formula & space group & system & functional & remark & result \\
\hline
orthorhombic YGaAlN3 & #44 & - & PET-OMat-S (machine-learned potential) & - & formation energy -0.86 eV per atom \\
tetragonal CSi3 & #115 & - & GFN1-xTB (tight binding) & - & bulk modulus B_0 129 GPa \\
trigonal CdHg5S3Te3 & #156 & - & PET-OMAD-S (machine-learned potential) & - & Hill shear modulus 13.32 GPa; Young's modulus (Voigt–Reuss–Hill average) 36.48 GPa; c11 63.76 GPa; c12 39.44 GPa; c13 32.89 GPa; c33 79.90 GPa \\
trigonal SrCd2Sb2 & #164 & - & AM05 & - & formation energy -0.49 eV per atom \\
tetragonal TiSi2C3 & #119 & +1% (001) biaxial strain & PET-OMat-S (machine-learned potential) & - & volume per atom 11.6 Å^3/atom \\
BaVO2S & Pmm2 & +0.75% uniaxial strain along [010] & GGA-PBE & doubtful & total energy per atom referenced to zero strain 0.311 meV/atom \\
cubic WO3 & #221 & -3% strain applied along the [110] axis & GGA-PBE & without LO-TO splitting & highest-frequency Γ mode without LO–TO splitting 619 1/cm \\
trigonal SnSi3 & #156 & - & GFN1-xTB (tight binding) & - & volume per atom 24.1 Å^3/atom \\
trigonal W3MoS2Se6 & #156 & -2% strain applied along the [1-100] axis & GFN1-xTB (tight binding) & - & total energy per atom referenced to zero strain 4.107 meV/atom; tension-positive uniaxial stress -3.634 GPa \\
TaReS2Te2 & P-6m2 & - & revPBE & - & DOS within ~0.2 eV of E_F 1.042 states/eV per atom \\
Ga2Se3 & R-3c & at 2 GPa & GGA-PBEsol & - & cell length a 6.434 Å; unit cell dimension c 17.35 Å; ρ 6.028 g/cm^3; average nearest-neighbor distance 2.504 Å; shortest Ga nearest-neighbour distance 2.504 Å; distance from Ga to its farthest first-shell neighbor 2.648 Å \\
orthorhombic Hf2NbMoSi4 & #47 & - & revPBE & - & DOS within ~0.2 eV of E_F 0.633 states/eV per atom \\